* MnFe2Pd4Pt5 in Pmm2, -1% uniaxial strain along [010]: DFT (PBE) net magnetization 1.10 μ_B/atom
* BN2Sb in P-3m1: DFT-LDA calculated Eg^dir 2.042 eV